When (CH3NH3)2HgCl4 in Cmce is calculated with an optimally tuned hybrid with spin-orbit coupling, the computed band gap is 5.16 eV.
We ran DFT-HSE06 on BCu2InSe4 in I-4 and found that its computed band gap is 1.76 eV.
When AgCd2AlS4 in I-4 is calculated with DFT-HSE06, the computed band gap is 2.38 eV.
When CaGe2LiNi2 in Pmn21 is calculated with DFT-r2SCAN, the computed band gap is 0.00 eV.